At the r2SCAN meta-GGA level, a neutral La vacancy in La3GaO6 in Cmc21 shows a change in total cell magnetization due to one vacancy of 1 μ_B.
At the r²SCAN+rVV10 level, SiBr2Cl2 in P21/c shows a bulk modulus of 7 GPa.
According to r2SCAN meta-GGA, Sc10Ga3Sb3 in Pmm2, orthorhombic has a bulk modulus of 80 GPa.
According to r2SCAN meta-GGA, PrAgGe in P63mc has a G of 44 GPa and a modulus of elasticity in tension of 112 GPa.